Q: What does DFT-PBEsol give for scandium titanium boride (ScTiB4) in #191?
A: The ρ(300 K) for 8 nm × 8 nm wire is 17.1 μΩ cm.